Relaxed structures from a DFT study of CCHCHC adsorbed on Ir(100)

They can include metastable forms and reference structures, such as a clean host or a free molecule. Learned potentials proposed many of the starting structures, and made any amorphous part.

A slab (C4H2Ir80), relaxed in rev-vdW-DF2 with the first 48 atoms held:
86
Lattice="10.9144 0 0 0 10.9144 0 0 0 22.5" pbc="T T F"
Ir 0 0 6
Ir 2.729 0 6
Ir 5.457 0 6
Ir 8.186 0 6
Ir 0 2.729 6
Ir 2.729 2.729 6
Ir 5.457 2.729 6
Ir 8.186 2.729 6
Ir 0 5.457 6
Ir 2.729 5.457 6
Ir 5.457 5.457 6
Ir 8.186 5.457 6
Ir 0 8.186 6
Ir 2.729 8.186 6
Ir 5.457 8.186 6
Ir 8.186 8.186 6
Ir 1.364 1.364 7.929
Ir 4.093 1.364 7.929
Ir 6.822 1.364 7.929
Ir 9.55 1.364 7.929
Ir 1.364 4.093 7.929
Ir 4.093 4.093 7.929
Ir 6.822 4.093 7.929
Ir 9.55 4.093 7.929
Ir 1.364 6.822 7.929
Ir 4.093 6.822 7.929
Ir 6.822 6.822 7.929
Ir 9.55 6.822 7.929
Ir 1.364 9.55 7.929
Ir 4.093 9.55 7.929
Ir 6.822 9.55 7.929
Ir 9.55 9.55 7.929
Ir 0 0 9.859
Ir 2.729 0 9.859
Ir 5.457 0 9.859
Ir 8.186 0 9.859
Ir 0 2.729 9.859
Ir 2.729 2.729 9.859
Ir 5.457 2.729 9.859
Ir 8.186 2.729 9.859
Ir 0 5.457 9.859
Ir 2.729 5.457 9.859
Ir 5.457 5.457 9.859
Ir 8.186 5.457 9.859
Ir 0 8.186 9.859
Ir 2.729 8.186 9.859
Ir 5.457 8.186 9.859
Ir 8.186 8.186 9.859
Ir 1.369 1.359 11.803
Ir 4.085 1.366 11.818
Ir 6.817 1.376 11.829
Ir 9.54 1.354 11.792
Ir 1.381 4.115 11.791
Ir 4.093 4.094 11.816
Ir 6.829 4.079 11.834
Ir 9.559 4.095 11.766
Ir 1.352 6.826 11.835
Ir 4.085 6.819 11.815
Ir 6.819 6.813 11.811
Ir 9.554 6.826 11.818
Ir 4.078 9.55 11.812
Ir 6.819 9.549 11.808
Ir 9.556 9.547 11.824
Ir 1.353 9.554 11.834
Ir 2.725 0.001 13.645
Ir 2.716 2.735 13.625
Ir 5.427 2.729 13.642
Ir 2.733 5.462 13.642
Ir 5.452 5.463 13.638
Ir 2.727 8.188 13.642
Ir 5.449 8.183 13.636
Ir 8.171 8.17 13.628
Ir 5.438 10.903 13.634
Ir 8.135 10.863 13.636
Ir 0.026 2.761 13.717
Ir 10.907 5.444 13.705
Ir 8.203 5.462 13.675
Ir 10.911 8.196 13.654
Ir 10.869 0.024 13.757
Ir 8.086 2.705 13.837
C 9.627 4.095 14.727
C 10.005 1.425 14.867
C 9.027 1.962 15.776
C 8.899 3.401 15.774
H 8.46 1.343 16.476
H 8.248 3.91 16.489

A slab (C4H2Ir80), relaxed in rev-vdW-DF2 with the first 48 atoms held:
86
Lattice="10.9144 0 0 0 10.9144 0 0 0 22.5" pbc="T T F"
Ir 0 0 6
Ir 2.729 0 6
Ir 5.457 0 6
Ir 8.186 0 6
Ir 0 2.729 6
Ir 2.729 2.729 6
Ir 5.457 2.729 6
Ir 8.186 2.729 6
Ir 0 5.457 6
Ir 2.729 5.457 6
Ir 5.457 5.457 6
Ir 8.186 5.457 6
Ir 0 8.186 6
Ir 2.729 8.186 6
Ir 5.457 8.186 6
Ir 8.186 8.186 6
Ir 1.364 1.364 7.929
Ir 4.093 1.364 7.929
Ir 6.822 1.364 7.929
Ir 9.55 1.364 7.929
Ir 1.364 4.093 7.929
Ir 4.093 4.093 7.929
Ir 6.822 4.093 7.929
Ir 9.55 4.093 7.929
Ir 1.364 6.822 7.929
Ir 4.093 6.822 7.929
Ir 6.822 6.822 7.929
Ir 9.55 6.822 7.929
Ir 1.364 9.55 7.929
Ir 4.093 9.55 7.929
Ir 6.822 9.55 7.929
Ir 9.55 9.55 7.929
Ir 0 0 9.859
Ir 2.729 0 9.859
Ir 5.457 0 9.859
Ir 8.186 0 9.859
Ir 0 2.729 9.859
Ir 2.729 2.729 9.859
Ir 5.457 2.729 9.859
Ir 8.186 2.729 9.859
Ir 0 5.457 9.859
Ir 2.729 5.457 9.859
Ir 5.457 5.457 9.859
Ir 8.186 5.457 9.859
Ir 0 8.186 9.859
Ir 2.729 8.186 9.859
Ir 5.457 8.186 9.859
Ir 8.186 8.186 9.859
Ir 1.364 1.36 11.814
Ir 4.097 1.369 11.819
Ir 6.811 1.365 11.835
Ir 9.541 1.363 11.815
Ir 1.364 4.097 11.814
Ir 4.097 4.089 11.819
Ir 6.811 4.093 11.835
Ir 9.541 4.094 11.815
Ir 1.365 6.834 11.832
Ir 4.093 6.815 11.767
Ir 6.831 6.809 11.798
Ir 9.546 6.823 11.819
Ir 1.365 9.538 11.832
Ir 9.546 9.549 11.819
Ir 4.093 9.557 11.767
Ir 6.831 9.563 11.798
Ir 8.186 0.001 13.643
Ir 10.904 0.008 13.638
Ir 2.717 2.729 13.629
Ir 8.186 2.729 13.643
Ir 10.908 2.729 13.638
Ir 10.904 5.449 13.638
Ir 8.186 5.456 13.643
Ir 8.165 8.186 13.626
Ir 10.88 8.186 13.643
Ir 2.725 0.02 13.662
Ir 5.455 2.729 13.652
Ir 2.724 5.437 13.662
Ir 5.436 5.477 13.719
Ir 5.454 8.186 13.705
Ir 5.437 10.894 13.719
Ir 2.623 8.186 13.844
C 4.276 6.834 14.753
C 4.274 9.539 14.753
C 3.488 7.465 15.789
C 3.487 8.907 15.789
H 2.884 6.902 16.505
H 2.884 9.47 16.505

A slab (C4H2Ir80), relaxed in rev-vdW-DF2 with the first 48 atoms held:
86
Lattice="10.9144 0 0 0 10.9144 0 0 0 22.5" pbc="T T F"
Ir 0 0 6
Ir 2.729 0 6
Ir 5.457 0 6
Ir 8.186 0 6
Ir 0 2.729 6
Ir 2.729 2.729 6
Ir 5.457 2.729 6
Ir 8.186 2.729 6
Ir 0 5.457 6
Ir 2.729 5.457 6
Ir 5.457 5.457 6
Ir 8.186 5.457 6
Ir 0 8.186 6
Ir 2.729 8.186 6
Ir 5.457 8.186 6
Ir 8.186 8.186 6
Ir 1.364 1.364 7.929
Ir 4.093 1.364 7.929
Ir 6.822 1.364 7.929
Ir 9.55 1.364 7.929
Ir 1.364 4.093 7.929
Ir 4.093 4.093 7.929
Ir 6.822 4.093 7.929
Ir 9.55 4.093 7.929
Ir 1.364 6.822 7.929
Ir 4.093 6.822 7.929
Ir 6.822 6.822 7.929
Ir 9.55 6.822 7.929
Ir 1.364 9.55 7.929
Ir 4.093 9.55 7.929
Ir 6.822 9.55 7.929
Ir 9.55 9.55 7.929
Ir 0 0 9.859
Ir 2.729 0 9.859
Ir 5.457 0 9.859
Ir 8.186 0 9.859
Ir 0 2.729 9.859
Ir 2.729 2.729 9.859
Ir 5.457 2.729 9.859
Ir 8.186 2.729 9.859
Ir 0 5.457 9.859
Ir 2.729 5.457 9.859
Ir 5.457 5.457 9.859
Ir 8.186 5.457 9.859
Ir 0 8.186 9.859
Ir 2.729 8.186 9.859
Ir 5.457 8.186 9.859
Ir 8.186 8.186 9.859
Ir 1.355 1.349 11.829
Ir 4.082 1.362 11.813
Ir 6.804 1.396 11.799
Ir 9.547 1.373 11.817
Ir 1.382 4.061 11.799
Ir 4.104 4.096 11.813
Ir 6.831 4.108 11.828
Ir 9.553 4.085 11.817
Ir 1.382 6.795 11.806
Ir 4.106 6.819 11.822
Ir 6.836 6.831 11.844
Ir 9.555 6.817 11.78
Ir 1.35 9.541 11.844
Ir 4.08 9.553 11.822
Ir 6.804 9.577 11.806
Ir 9.546 9.555 11.781
Ir 2.717 0.001 13.647
Ir 5.446 0.02 13.636
Ir 0.011 2.712 13.64
Ir 2.732 2.72 13.638
Ir 5.454 2.737 13.638
Ir 8.175 2.745 13.64
Ir 2.74 5.437 13.636
Ir 5.469 5.457 13.647
Ir 2.745 8.171 13.636
Ir 5.442 8.2 13.636
Ir 8.153 0.062 13.704
Ir 0.032 5.395 13.703
Ir 0.053 8.122 13.699
Ir 8.133 8.249 13.699
Ir 8.24 5.548 13.759
Ir 10.86 10.823 13.759
C 9.715 6.494 14.818
C 9.383 9.879 14.82
C 10.065 7.636 15.628
C 9.034 8.736 15.628
H 10.813 7.542 16.426
H 8.285 8.829 16.425

A slab (C4H2Ir80), relaxed in rev-vdW-DF2 with the first 48 atoms held:
86
Lattice="10.9144 0 0 0 10.9144 0 0 0 22.5" pbc="T T F"
Ir 0 0 6
Ir 2.729 0 6
Ir 5.457 0 6
Ir 8.186 0 6
Ir 0 2.729 6
Ir 2.729 2.729 6
Ir 5.457 2.729 6
Ir 8.186 2.729 6
Ir 0 5.457 6
Ir 2.729 5.457 6
Ir 5.457 5.457 6
Ir 8.186 5.457 6
Ir 0 8.186 6
Ir 2.729 8.186 6
Ir 5.457 8.186 6
Ir 8.186 8.186 6
Ir 1.364 1.364 7.929
Ir 4.093 1.364 7.929
Ir 6.822 1.364 7.929
Ir 9.55 1.364 7.929
Ir 1.364 4.093 7.929
Ir 4.093 4.093 7.929
Ir 6.822 4.093 7.929
Ir 9.55 4.093 7.929
Ir 1.364 6.822 7.929
Ir 4.093 6.822 7.929
Ir 6.822 6.822 7.929
Ir 9.55 6.822 7.929
Ir 1.364 9.55 7.929
Ir 4.093 9.55 7.929
Ir 6.822 9.55 7.929
Ir 9.55 9.55 7.929
Ir 0 0 9.859
Ir 2.729 0 9.859
Ir 5.457 0 9.859
Ir 8.186 0 9.859
Ir 0 2.729 9.859
Ir 2.729 2.729 9.859
Ir 5.457 2.729 9.859
Ir 8.186 2.729 9.859
Ir 0 5.457 9.859
Ir 2.729 5.457 9.859
Ir 5.457 5.457 9.859
Ir 8.186 5.457 9.859
Ir 0 8.186 9.859
Ir 2.729 8.186 9.859
Ir 5.457 8.186 9.859
Ir 8.186 8.186 9.859
Ir 1.364 1.365 11.816
Ir 4.091 1.372 11.818
Ir 6.822 1.379 11.812
Ir 9.552 1.372 11.815
Ir 1.343 4.077 11.791
Ir 4.098 4.089 11.803
Ir 6.817 4.105 11.834
Ir 9.545 4.105 11.835
Ir 1.362 6.813 11.766
Ir 4.103 6.832 11.791
Ir 6.824 6.816 11.824
Ir 9.546 6.818 11.818
Ir 1.379 9.543 11.834
Ir 4.081 9.554 11.829
Ir 6.823 9.553 11.808
Ir 9.559 9.553 11.811
Ir 2.729 0.031 13.642
Ir 5.468 0.02 13.634
Ir 8.189 0.008 13.636
Ir 10.909 0.006 13.638
Ir 2.723 2.742 13.625
Ir 5.456 2.733 13.645
Ir 8.184 2.73 13.642
Ir 10.91 2.724 13.642
Ir 5.509 8.237 13.636
Ir 8.202 8.2 13.627
Ir 2.697 5.434 13.716
Ir 0.013 5.464 13.704
Ir 8.176 5.461 13.654
Ir 10.91 8.167 13.676
Ir 5.433 5.503 13.756
Ir 2.754 8.287 13.84
C 1.359 6.749 14.725
C 4.03 6.369 14.865
C 3.493 7.345 15.777
C 2.054 7.475 15.775
H 4.11 7.907 16.482
H 1.543 8.123 16.49
